Calculated properties

glassy GeSe₂, reaction Ge-Se + NH3 → Ge-NH2 + H-Se of one molecule with one Ge-Se bond, product state for one 2.4 Å Ge–Se bond chosen for a low-energy transition state, attacked Ge bonded to 4 Se, leaving Se bonded to 2 Ge with a bond angle of 79°; r2SCAN+rVV10 (remark: a learned potential made the glass); Bader charge on Ge at the site of attack 1.30 e; AIM charge on the departing selenium atom -0.12 e; QTAIM charge of the molecule's N atom -1.32 e; Bader charge of the transferred hydrogen -0.08 e